First-principles data

[PBE0] monoclinic ZrO2 [P21/c], C on O's site (remark: C_O(+6) may not be converged): metastable (5+/6+) thermodynamic transition level above the valence band edge = 3.40 eV
[DFT-HSE06] baddeleyite-type HfO₂, complex formed by substitutional La on the Hf site and substitutional Sn on the Hf site: metastable (2−/−) thermodynamic transition level above the valence band edge = 5.09 eV, metastable (2−/−) thermodynamic transition level below the conduction band edge = 0.60 eV, metastable (3−/2−) thermodynamic transition level above the valence band edge = 4.34 eV, metastable (3−/2−) thermodynamic transition level below the conduction band edge = 1.35 eV